W at the fcc Rh Σ9 (221)[1$\bar{1}$0] symmetric tilt GB, one solute atom per 0.87 nm²
functional: RPBE
remark: the same calculation in r2SCAN missed its lab check
segregation energy from a substitutional site in bulk Rh (negative if bound) (most stable site): -0.15 eV